Calculated properties

We ran r2SCAN on Ag$_3$Al$_2$GaO$_6$ [C2/m] and found that its volumetric mass density is 6.639 g/cc, its ⟨d$_{NN}$⟩ is 1.973 Å, its a-axis lattice constant is 5.049 Å, its b-axis length is 8.745 Å, its cell parameter along the c axis is 6.382 Å and its angle between the a and c axes of the conventional cell is 105.3 deg.
When In2CF2 [P-3m1] is calculated with HSE06, the E$_{form}$ is -0.82 eV/atom.
We ran PBEsol on SrPdF$_6$ [Fm-3m] and found that its atomic volume is 19.6 Å³/atom.
When Cs2NaZnF6 [Fm-3m] is calculated with PBEsol, the atomic volume is 16.4 Å³/atom.
We ran r2SCAN on MgAg$_2$SnSe$_4$ [P-42m] (under uniaxial strain of +3% in the [001] direction, other dimensions fixed) and found that its strain energy per atom is 4.676 meV atom⁻¹ and its uniaxial stress (tension positive) is 1.794 GPa.
When Pb$_6$Se$_5$Te [C2/m] is calculated with r2SCAN (remark: doubtful), the conduction-band effective mass is 0.15 m_e.
When Mg$_2$CdTeSe$_2$ [Cc] is calculated with LDA, the atomic volume is 28.1 Å³/atom.
We ran r2SCAN on NbPdPt [Imm2] (keeping the NbCoPd lattice) (remark: doubtful: differences from other cells or methods may come from unequal k-meshes, smearings or other settings; without LO-TO splitting) and found that its highest optical phonon frequency at Γ is 225 cm⁻¹.
We ran PBEsol+D3(BJ) on BiSbTe$_2$Cl$_2$ [Pm] and found that its theoretical VBM–CBM gap is 1.13 eV.
We ran PBEsol on Zn$_3$In [R-3m] and found that its N(E) within ~0.2 eV of E$_F$ is 0.302 states/eV per atom, its average v$_F$ is 12.45 10⁵ m/s, its direction-averaged ω$_p$ is 10.11 eV, its Drude plasma frequency for light polarized in the basal plane is 10.74 eV, its free-carrier plasma energy in the c direction is 8.701 eV and its (ρλ)_avg over directions is 7.403 10⁻¹⁶ Ω m².
When dimagnesium titanate [Imma] is calculated with GW (G0W0 from PBEsol), the theoretical VBM–CBM gap is 6.47 eV.
We ran PBEsol on MgCuZn$_2$ [Cmmm] (remark: doubtful: it relaxed to a cell whose proportions differ from the given one's by over 8%; without LO-TO splitting) and found that its highest optical phonon frequency at Γ is 300 cm⁻¹.
We ran PET-OMat-S+D3(BJ) (machine-learned potential) on Bi$_2$S$_2$ICl [Pm] and found that its atomic volume is 30.4 Å³/atom.
We ran LDA on Ba$_6$Te$_2$S$_3$Se [C2] (remark: doubtful) and found that its conduction-band effective mass is 0.40 m_e.
When SrMgPtGe$_2$ [I-4m2] (+2.25% biaxial strain parallel to (001), zero out-of-plane strain) is calculated with PBEsol (remark: without LO-TO splitting), the highest optical phonon frequency at Γ is 273 cm⁻¹.
When Ge$_3$C [R-3m] (ε$_{biax}$ = +0.8% in the (0001) plane) is calculated with PBEsol, the atomic volume is 17.4 Å³/atom.